Formula, Symmetry, Method, Result
Ti3CoRh2, P4/mmm, r2SCAN, elastic tensor component C11 218 GPa; elastic tensor component C12 177 GPa; elastic tensor component C13 166 GPa; elastic tensor component C33 266 GPa; elastic tensor component C44 72.2 GPa; elastic tensor component C66 75.1 GPa
TaNbC, C2/m, r2SCAN, elastic tensor component C11 463 GPa; elastic tensor component C12 106 GPa; elastic tensor component C13 193 GPa; elastic tensor component C22 462 GPa; elastic tensor component C23 193 GPa; elastic tensor component C33 372 GPa
LaPdZn2, Cmcm, r2SCAN, elastic tensor component C11 128 GPa; elastic tensor component C12 61.7 GPa; elastic tensor component C13 87.6 GPa; elastic tensor component C22 131 GPa; elastic tensor component C23 41.1 GPa; elastic tensor component C33 90.7 GPa
LaMg4Si2, P4_2/mnm, r2SCAN, elastic tensor component C11 109 GPa; elastic tensor component C12 27.5 GPa; elastic tensor component C13 35.1 GPa; elastic tensor component C33 127 GPa; elastic tensor component C44 47.4 GPa; elastic tensor component C66 43.6 GPa
scheelite-type potassium tetraoxotechnetate(VII), -, r2SCAN, elastic tensor component C11 39.4 GPa; elastic tensor component C12 18.6 GPa; elastic tensor component C13 17.5 GPa; elastic tensor component C33 39.8 GPa; elastic tensor component C44 15.4 GPa; elastic tensor component C66 15.5 GPa
BaFe2S3, Pm, r2SCAN, elastic tensor component C46 0.9 GPa
Y2SnGe, P2_1/m, r2SCAN, elastic tensor component C46 20.2 GPa
Ba2SrO3, P-3m1, r2SCAN, elastic tensor component C11 134 GPa; elastic tensor component C12 51.4 GPa; elastic tensor component C13 54.3 GPa; elastic tensor component C33 138 GPa; elastic tensor component C44 45.4 GPa; elastic tensor component C14 4.1 GPa
RbSb2(PO4)(SO4)2, P-1, r2SCAN, elastic tensor component C11 90.1 GPa; elastic tensor component C12 15.3 GPa; elastic tensor component C13 21.8 GPa; elastic tensor component C22 40.7 GPa; elastic tensor component C23 15.0 GPa; elastic tensor component C33 42.1 GPa
MoSeS (molybdenum sulfoselenide), P-3m1, r²SCAN+rVV10, elastic tensor component C11 207 GPa; elastic tensor component C12 52.1 GPa; elastic tensor component C13 11.0 GPa; elastic tensor component C33 49.1 GPa; elastic tensor component C44 15.1 GPa; elastic tensor component C14 0.0 GPa
BaAg6Se4, I4/mmm, r2SCAN, elastic tensor component C11 76.2 GPa; elastic tensor component C12 40.3 GPa; elastic tensor component C13 50.1 GPa; elastic tensor component C33 86.1 GPa; elastic tensor component C44 13.7 GPa; elastic tensor component C66 13.4 GPa
Ba3Zn2In4, C2/m, r2SCAN, elastic tensor component C11 65.5 GPa; elastic tensor component C12 21.6 GPa; elastic tensor component C13 11.0 GPa; elastic tensor component C22 72.6 GPa; elastic tensor component C23 19.0 GPa; elastic tensor component C33 61.9 GPa
Ba2HfO4, Pbam, r2SCAN, elastic tensor component C11 177 GPa; elastic tensor component C12 101 GPa; elastic tensor component C13 50.8 GPa; elastic tensor component C22 141 GPa; elastic tensor component C23 61.2 GPa; elastic tensor component C33 219 GPa
Ca3SiO4Br2, P-1, r2SCAN, elastic tensor component C11 127 GPa; elastic tensor component C12 45.2 GPa; elastic tensor component C13 25.9 GPa; elastic tensor component C22 85.4 GPa; elastic tensor component C23 36.0 GPa; elastic tensor component C33 78.1 GPa
NiPtS4, C2/m, r²SCAN+rVV10, elastic tensor component C11 45.4 GPa; elastic tensor component C12 55.2 GPa; elastic tensor component C13 37.7 GPa; elastic tensor component C22 204 GPa; elastic tensor component C23 45.9 GPa; elastic tensor component C33 160 GPa
YTa3O9, P21/m, r2SCAN, elastic tensor component C44 60.8 GPa; elastic tensor component C55 123 GPa; elastic tensor component C66 73.8 GPa; elastic tensor component C15 -0.5 GPa; elastic tensor component C25 14.0 GPa; elastic tensor component C35 -4.6 GPa